Simulation summary

1. HfZrN2 in P4/mmm: DFT-PBE compression modulus 258 GPa
2. hexagonal copper monoselenide in P63/mmc, No. 194, relaxed from the NiAs structure type: PBE+D3(BJ) heat of formation -0.1 eV atom⁻¹ [measured: CuSe (α, P63/mmc): formation enthalpy -39.5 kJ/mol, or -0.2047 eV/atom (298 K)]
3. lonsdaleite (carbon) in P63/mmc, No. 194, at 8 gigapascals: PBEsol+D3 effective mass of electrons 0.37 m0 [measured: C (diamond, Fd-3m) at ambient pressure: electron mass 0.386 m_e (single crystal, conductivity, time-resolved cyclotron resonance)]
4. Ti2GaAl in Pmm2: PET-OMat-S (machine-learned potential) (remark: without LO-TO splitting) highest Γ-point phonon frequency 309 cm-1
5. NbW2Mo in Pmmm: RPBE density of electronic states g(E) within roughly 0.2 eV on either side of the Fermi level 0.428 states/eV per atom, mean Fermi velocity ⟨vF⟩ 7.370 10⁵ m/s
6. wurtzite aluminum nitride in P63mc, No. 186, (10-10) in-plane biaxial strain of -1.6%: DFT-PBE effective mass of electrons 0.30 m0
7. rhombohedral MoAsF in R3m, No. 160, uniaxial [1-100] strain of +0.75%: PBE+D3(BJ) (remark: doubtful) effective mass of electrons 0.88 m0
8. GaSb in R-3m, at 2 GPa: PET-MAD-S 1.6 (machine-learned potential) ΔH relative to the wurtzite (B4) phase 75.53 meV/atom